Simulation summary

CoNi₂Al₄ (R-3m, rhombohedral), (0001) surface, 12.9 Å slab / vdW-DF-cx / electronic density of states near the Fermi level (within about 0.2 eV): 0.196 states/eV per atom
AgAuGa2Se4 (I-4), Cd substituting for Ga (site 1 of 2), 1 in 10 / r²SCAN / lattice constant a: 5.959 angstrom / lattice constant c: 11.23 angstrom / avg. dopant–NN distance (4 neighbors): 2.632 angstrom / relative change in mean atomic volume: 1.024 %
Sn₃Ge₂Si (Cm, monoclinic) / r²SCAN / lattice constant a: 14.21 angstrom / unit cell dimension b: 4.303 angstrom / lattice constant c: 6.103 angstrom / mass per unit volume: 5.214 g/cm³ / average nearest-neighbor distance: 2.526 angstrom / angle β between the conventional lattice vectors a and c: 115.3 deg
double perovskite Ca₂CoWO₆, neutral vacancy on the W sublattice, 40-atom supercell, referenced to the pure elements / BEEF-vdW (remark: doubtful: it includes the strain energy of another functional's geometry) / energy of formation: 7.61 eV